Computed values

compound  system  theory  remark  result
gaseous Mn(CO)2  name: dicarbonylmanganese  CCSD(T)//ωB97X-D3(BJ)  not checked against measurements; spin-contaminated  VIE 6.81 eV; vertical electron affinity (VEA) 0.41 eV
gaseous SnH(OMe)  name: hydrido(methoxo)tin  PBE0-D3(BJ)//ωB97X-D3(BJ)  not checked against measurements  VIE 8.95 eV; adiabatic IP 8.47 eV; vertical electron affinity (VEA) 0.78 eV; adiabatic electron affinity (EA_a) 0.96 eV; vertical detachment energy of the anion 1.06 eV
gaseous HfF4(PMe3)  name: tetrafluoro(trimethylphosphine)hafnium  r2SCAN-D4//ωB97X-D3(BJ)  not checked against measurements  VIE 9.50 eV; adiabatic IP 8.23 eV
gaseous TeH(OEt)  name: ethoxohydridotellurium  PBE0-D3(BJ)//ωB97X-D3(BJ)  not checked against measurements  VIE 8.47 eV; adiabatic IP 8.13 eV; adiabatic electron affinity (EA_a) 0.83 eV; vertical detachment energy of the anion 1.75 eV
gaseous GaH(NMe3)  name: hydrido(trimethylamine)gallium  CCSD(T)//ωB97X-D3(BJ)  not checked against measurements  VIE 7.11 eV; adiabatic IP 6.70 eV
gaseous MoCl3(NMe2)  name: trichloro(dimethylamido)molybdenum  ωB97M-V//ωB97X-D3(BJ)  not checked against measurements  VIE 7.96 eV; adiabatic IP 7.64 eV; vertical electron affinity (VEA) 1.46 eV; adiabatic electron affinity (EA_a) 2.27 eV; vertical detachment energy of the anion 3.18 eV
gaseous IrI  name: iridium monoiodide  r2SCAN-D4//ωB97X-D3(BJ)  not checked against measurements  VIE 8.39 eV
gaseous Pt(C2H4)(CO)2  name: dicarbonyl(ethylene)platinum  B2GP-PLYP-D3(BJ)//ωB97X-D3(BJ)  not checked against measurements  VIE 9.38 eV; adiabatic IP 8.55 eV; vertical electron affinity (VEA) 0.21 eV; adiabatic electron affinity (EA_a) 0.39 eV; vertical detachment energy of the anion 0.40 eV
gaseous GaMe2(NiPr2)  name: (diisopropylamido)dimethylgallium  PBE0-D3(BJ)//ωB97X-D3(BJ)  -  VIE 7.43 eV
gaseous B(tBu)Cl2  name: (tert-butyl)dichloroborane  B2GP-PLYP-D3(BJ)//ωB97X-D3(BJ)  -  VIE 10.53 eV; adiabatic IP 9.62 eV
gaseous Se(OH)(OEt)  name: ethoxo(hydroxo)selenium  B2GP-PLYP-D3(BJ)//ωB97X-D3(BJ)  not checked against measurements  VIE 8.74 eV; adiabatic IP 8.27 eV; adiabatic electron affinity (EA_a) 0.77 eV; vertical detachment energy of the anion 2.86 eV
gaseous Sn(vinyl)4  name: tetravinyltin  B2GP-PLYP-D3(BJ)//ωB97X-D3(BJ)  not checked against measurements; an electronic state is unsure  VIE 9.54 eV